DFT results

compound & symmetry & method & optical reflectivity R at 450 nm [%] & optical reflectivity R at 550 nm [%] & optical reflectivity R at 633 nm [%] & optical reflectivity R at 650 nm [%] \\
\hline
AlInSn & #216 & r2SCAN meta-GGA & 62 & 87 & 89 & 88 \\
Mo2Nb5W5 & #12 & r2SCAN meta-GGA & 56 & 56 & 59 & 60 \\